Computed values

Calculations on a vacant aluminum site paired with carbon in an interstitial position (Va_Al–C_i) in cubic Al3Li (space group #221) (in a hole beside the vacant site) with r2SCAN (remark: not checked against measurements) yield an E_f − E_f,min for C sites, Al-rich limit bounded by zero native defect formation energy of 0.68 eV, an E_f − E_f,min for C sites, Li-rich limit bounded by zero native defect formation energy of 0.56 eV and a ΔE_f relative to the most stable C site (midpoint chemical potentials) of 0.62 eV.